Simulation summary

- triclinic H2InCl5 (space group No. 1): MACE-MPA-0+D3(BJ) (machine-learned potential) (remark: without LO-TO splitting) highest phonon wavenumber at q = 0 (without LO–TO splitting) 2539 cm^-1